Calculated properties

Q: What does rigid-ion Morse (force field) give for rutile tin dioxide (No. 136) (biaxial ε∥ = +0.5%, (001) plane)?
A: The energy relative to the unstrained cell is 0.766 meV/atom and the mean in-plane stress, positive in tension is 2.022 GPa.

Task: estimate the MACE-MPA-0 (machine-learned potential) result for Na2SrV4O12 (P4/nbm) (+1.5% uniaxial strain along [110]).
Answer: energy relative to the unstrained cell 0.608 meV/atom and uniaxial stress, positive in tension 0.836 GPa

Task: estimate the DFT-PBEsol result for cubic perovskite lead metastannate (under uniaxial strain of +2% in the [001] direction, other dimensions fixed).
Answer: energy relative to the unstrained cell 4.237 meV/atom and uniaxial stress, positive in tension 5.290 GPa

Task: estimate the PET-OMat-S (machine-learned potential) result for CoAu2Cu3 (P2/m) (+1% biaxial strain in the (001) plane, other dimensions held).
Answer: energy relative to the unstrained cell 2.788 meV/atom and mean in-plane stress, positive in tension 3.127 GPa

Q: What does DFT (LDA) give for 1T-tin diselenide (No. 164) (-0.75% [11̄00] uniaxial strain)?
A: The energy relative to the unstrained cell is 0.426 meV/atom and the uniaxial stress, positive in tension is -0.700 GPa.

Task: estimate the PET-OMat-S (machine-learned potential) result for InGaAsSb (No. 8) (under biaxial strain of +3% in the (010) plane, other dimensions fixed).
Answer: energy relative to the unstrained cell 16.84 meV/atom and mean in-plane stress, positive in tension 2.807 GPa

Q: What does PET-OMat-S (machine-learned potential) give for hcp copper (biaxial ε∥ = -2.4%, (112̄0) plane)?
A: The energy relative to the unstrained cell is 7.986 meV/atom and the mean in-plane stress, positive in tension is -4.041 GPa.

Q: What does DFT-PBE give for rock-salt lead sulfide (+2.4% [111] uniaxial strain)?
A: The energy relative to the unstrained cell is 2.581 meV/atom and the uniaxial stress, positive in tension is 1.328 GPa.

Q: What does MACE-MPA-0 (machine-learned potential) give for a freestanding sheet of Al₂SeS (under an in-plane biaxial strain of +0.75%)?
A: The energy relative to the unstrained cell is 1.030 meV/atom and the mean in-plane stress, positive in tension is 0.730 N/m.

Task: estimate the PET-MAD-S 1.6 (machine-learned potential) result for a sheet of SnMgO2 (+1% biaxial strain in its plane).
Answer: energy relative to the unstrained cell 0.972 meV/atom and mean in-plane stress, positive in tension 1.117 N/m

Q: What does GFN1-xTB (tight binding) give for GeSi₃ (No. 44) (biaxial ε∥ = +1.5%, (010) plane)?
A: The energy relative to the unstrained cell is 5.327 meV/atom and the mean in-plane stress, positive in tension is 2.450 GPa.

Task: estimate the PET-MAD-S 1.6 (machine-learned potential) result for a freestanding sheet of Bi₅SbSeTe₈ (under an in-plane biaxial strain of +1%).
Answer: energy relative to the unstrained cell 1.265 meV/atom and mean in-plane stress, positive in tension 0.612 N/m

Task: estimate the PET-MAD-S 1.6 (machine-learned potential) result for InNaO (No. 123) (biaxial ε∥ = +2.25%, (110) plane).
Answer: energy relative to the unstrained cell 8.513 meV/atom and mean in-plane stress, positive in tension 3.507 GPa

Q: What does PW91 give for In₂GaAlSbAs₃ (No. 25) (-2% [010] uniaxial strain)?
A: The energy relative to the unstrained cell is 2.685 meV/atom and the uniaxial stress, positive in tension is -1.558 GPa.

Q: What does DFT-PBE give for Ga₂NP (No. 156) (biaxial ε∥ = -1.5%, (0001) plane)?
A: The energy relative to the unstrained cell is 5.085 meV/atom and the mean in-plane stress, positive in tension is -3.368 GPa.

Q: What does Stillinger-Weber (force field) give for Cd₆HgTe₇ (No. 160) (-1.5% [0001] uniaxial strain)?
A: The energy relative to the unstrained cell is 1.381 meV/atom and the uniaxial stress, positive in tension is -0.863 GPa.

Task: estimate the Stillinger-Weber (force field) result for a sheet of Mo2Te3S (+1.2% biaxial strain in its plane).
Answer: energy relative to the unstrained cell 3.106 meV/atom and mean in-plane stress, positive in tension 1.154 N/m

Task: estimate the DFT-r2SCAN result for HfTaNbZrO8 (Cmm2) (+3% uniaxial strain along [100]).
Answer: energy relative to the unstrained cell 12.28 meV/atom and uniaxial stress, positive in tension 10.80 GPa

Q: What does DFT (LDA) give for MnFe₂Al (No. 166) (biaxial ε∥ = +2%, (112̄0) plane) (remark: doubtful)?
A: The energy relative to the unstrained cell is 12.82 meV/atom.

Task: estimate the DFT-PBEsol result for HfZrTi₂O₈ (No. 21) (-0.8% [001] uniaxial strain).
Answer: energy relative to the unstrained cell 0.369 meV/atom and uniaxial stress, positive in tension -1.103 GPa

Task: estimate the PET-MAD-S 1.6 (machine-learned potential) result for HgZn₇Se₄S₄ (No. 6) (biaxial ε∥ = +1%, (001) plane).
Answer: energy relative to the unstrained cell 1.719 meV/atom and mean in-plane stress, positive in tension 1.240 GPa

Q: What does DFT-PBE give for a sheet of HfSeO (+2% biaxial strain in its plane)?
A: The energy relative to the unstrained cell is 12.46 meV/atom and the mean in-plane stress, positive in tension is 2.795 N/m.

Q: What does EAM (force field) give for WFe (No. 65) (-1% [001] uniaxial strain)?
A: The energy relative to the unstrained cell is 1.156 meV/atom and the uniaxial stress, positive in tension is -2.668 GPa.

Q: What does DFT-PBE give for GaAl₂Sb₂As (No. 44) (biaxial ε∥ = +0.5%, (001) plane)?
A: The energy relative to the unstrained cell is 0.307 meV/atom and the mean in-plane stress, positive in tension is 0.419 GPa.